At the LAK on r2SCAN geometries level, an O atom (bonded to 1 In and 2 Ga; 2.63 Å from the defect) at interstitial H (charge -1; as a hydroxyl; nearest metals Ga at 2.4 Å, In at 2.8 Å, In at 2.8 Å, Ga at 2.9 Å and Zn at 2.9 Å) in a-InGaZnO4 (low density, 5.53 g/cc) (remark: such values missed their lab check; a learned potential made the glass; it may ionize in a larger cell; metals trap two of the electrons, and in HSE06 such forms are almost never as stable as charge +1; includes a lasting rearrangement of the glass) shows a ¹⁷O QCC (C_Q) of 4.08 MHz.